Calculated properties

Within hybrid DFT (HSE06), a neutral Au interstitial in LaYAuZn (space group P4mm) (32-atom cell) is found to have a density of electronic states g(E) within roughly 0.4 eV on either side of the Fermi level of 0.627 states/eV per atom. Si substituting for In in rock-salt InAs (space group Fm-3m) (6.25% Si) was studied in DFT (r2SCAN) (remark: doubtful: the k-mesh, or the interpolation on it, may be too coarse), where its density of electronic states g(E) within roughly 0.4 eV on either side of the Fermi level equals 0.498 states/eV per atom. Within DFT (r2SCAN), IrNi2CuAl4 (space group Pmm2) is found to have a density of electronic states g(E) within roughly 0.4 eV on either side of the Fermi level of 0.311 states/eV per atom. An Ag atom occupying a Ni lattice site in Ti2Ni2Al (space group P4/mbm) (1 in 12) was studied in r²SCAN+rVV10, where its density of electronic states g(E) within roughly 0.4 eV on either side of the Fermi level equals 0.638 states/eV per atom. Within r²SCAN+rVV10, a Co atom occupying an Ir lattice site in Ti6IrPd (space group Pm-3) (1 in 4) is found to have a density of electronic states g(E) within roughly 0.4 eV on either side of the Fermi level of 1.284 states/eV per atom. Mo substituting for Nb in NbS (space group P3m1) (1 in 18) was studied in DFT (PBEsol), where its density of electronic states g(E) within roughly 0.4 eV on either side of the Fermi level equals 0.581 states/eV per atom. A C atom occupying a B lattice site in hexagonal MgB2 (1 in 48) was studied in r²SCAN+rVV10, where its density of electronic states g(E) within roughly 0.4 eV on either side of the Fermi level equals 0.205 states/eV per atom. A neutral vacancy on the In sublattice (next to 1 N) in In3Ga3N4As2 (space group Cm) (36-atom cell) was studied in DFT (PBEsol), where its density of electronic states g(E) within roughly 0.4 eV on either side of the Fermi level equals 0.121 states/eV per atom. A Sc atom occupying a Zr lattice site (site 1 of 2) in Zr4C2SbS (space group P-6m2) (1 in 16) was studied in r²SCAN+rVV10+SOC, where its density of electronic states g(E) within roughly 0.4 eV on either side of the Fermi level equals 0.373 states/eV per atom. Within OFR2, Pd2B (space group Pnnm) is found to have a density of electronic states g(E) within roughly 0.4 eV on either side of the Fermi level of 0.265 states/eV per atom. Within optB88-vdW, a neutral In-on-W antisite in WInO4 (space group Cmmm) (24-atom cell) (remark: doubtful: the average over energy may be far from the value at the Fermi level itself, and can even change the other way) is found to have a density of electronic states g(E) within roughly 0.4 eV on either side of the Fermi level of 0.178 states/eV per atom. Within r²SCAN+SOC, Sn substituting for In in Ba3InO (space group R-3m) (1 in 7) is found to have a density of electronic states g(E) within roughly 0.4 eV on either side of the Fermi level of 0.680 states/eV per atom. A Mg atom occupying an Al lattice site (next to 8 Al and 4 Rh) in Rh2Al5 (space group P63/mmc) (1 in 20) was studied in DFT (r2SCAN), where its density of electronic states g(E) within roughly 0.4 eV on either side of the Fermi level equals 0.231 states/eV per atom. Within AM05, Y2Pd3CuGa4 (space group P-4m2) is found to have a density of electronic states g(E) within roughly 0.4 eV on either side of the Fermi level of 0.559 states/eV per atom. A neutral Cr vacancy (14-fold site) in Cr8Ru (space group I4/mmm) (27-atom cell) was studied in DFT (r2SCAN), where its density of electronic states g(E) within roughly 0.4 eV on either side of the Fermi level equals 0.822 states/eV per atom. Within DFT (PBEsol), Ti2Nb2CN3 (space group P4mm) is found to have a density of electronic states g(E) within roughly 0.4 eV on either side of the Fermi level of 0.427 states/eV per atom. Pb substituting for Al in Ca3AuAl3Ge2 (space group P31m) (1 in 9) was studied in DFT (r2SCAN), where its density of electronic states g(E) within roughly 0.4 eV on either side of the Fermi level equals 0.210 states/eV per atom. Al substituting for Sn (site 3 of 5) in Sn5Ge9 (space group Imm2) (1 in 10) was studied in rVV10, where its density of electronic states g(E) within roughly 0.4 eV on either side of the Fermi level equals 0.161 states/eV per atom. Within HSE03, SrCaRuGa (space group Pm) is found to have a density of electronic states g(E) within roughly 0.4 eV on either side of the Fermi level of 0.591 states/eV per atom and a mixing enthalpy with respect to R3m Sr2RuGa and R3m Ca2RuGa of 2.917 meV per atom. Within hybrid DFT (HSE06), La3Co2Ge4 (space group C2/m) is found to have a density of electronic states g(E) within roughly 0.4 eV on either side of the Fermi level of 0.360 states/eV per atom. Sr substituting for Y in LaYGe3 (space group C2/c) (1 in 6) was studied in DFT (PBEsol), where its density of electronic states g(E) within roughly 0.4 eV on either side of the Fermi level equals 0.520 states/eV per atom. Within BEEF-vdW, Mo5Al3 (space group C2/c) is found to have a density of electronic states g(E) within roughly 0.4 eV on either side of the Fermi level of 0.610 states/eV per atom. A neutral vacancy on the Te sublattice in Zr6IrTe2 (space group P31m) (27-atom cell) was studied in OFR2, where its density of electronic states g(E) within roughly 0.4 eV on either side of the Fermi level equals 0.878 states/eV per atom. A Ga atom occupying a Pd lattice site in δ-Pd2Al3 (1 in 12) was studied in hybrid DFT (HSE06), where its density of electronic states g(E) within roughly 0.4 eV on either side of the Fermi level equals 0.184 states/eV per atom. Within TPSS, TiAl2 (space group Pmmn) is found to have a density of electronic states g(E) within roughly 0.4 eV on either side of the Fermi level of 0.724 states/eV per atom. Within TASK, MnPdNi2 (space group P4/mmm) is found to have a density of electronic states g(E) within roughly 0.4 eV on either side of the Fermi level of 0.642 states/eV per atom, a spin polarisation in the vicinity of the Fermi level of -58.76 % and a largest local magnetic moment (spin contribution) of 3.955 μ_B. B2 CoFe was studied in optPBE-vdW, where its density of electronic states g(E) within roughly 0.4 eV on either side of the Fermi level equals 0.922 states/eV per atom, its spin polarisation in the vicinity of the Fermi level equals -67.59 % and its largest local magnetic moment (spin contribution) equals 2.724 μ_B. Experiment gives CoFe (Pm-3m) an ordered moment of 3 μB (CuZn type, for Fe, ordered state). Within hybrid DFT (HSE06), Hf3TiAl8 (space group R3m) is found to have a density of electronic states g(E) within roughly 0.4 eV on either side of the Fermi level of 0.255 states/eV per atom. A neutral vacancy on the Bi sublattice (site 1 of 2) in Y5SbBi4 (space group Immm) (30-atom cell) was studied in DFT-LDA, where its density of electronic states g(E) within roughly 0.4 eV on either side of the Fermi level equals 0.268 states/eV per atom. Within MN15-L, a Cd atom occupying a Mg lattice site (7-fold site) in Ba2Mg6Sn3 (space group P31m) (1 in 18) is found to have a density of electronic states g(E) within roughly 0.4 eV on either side of the Fermi level of 0.365 states/eV per atom. Within r²SCAN+D3(BJ), HfTi3VN5 (space group Cm) is found to have a density of electronic states g(E) within roughly 0.4 eV on either side of the Fermi level of 0.396 states/eV per atom. Within DFT-LDA, Cu14ZnGe (space group Amm2) is found to have a density of electronic states g(E) within roughly 0.4 eV on either side of the Fermi level of 0.303 states/eV per atom.